DFT results

At the DFT-PBEsol level, L12 Pt3Sn shows an electronic density of states near the Fermi level (within about 0.2 eV) of 0.294 states/eV per atom and an average v_F of 3.123 10⁵ m/s.
According to LAK, ZnGa2GeO6 (space group #187) has an electronic density of states near the Fermi level (within about 0.2 eV) of 0.064 states/eV per atom.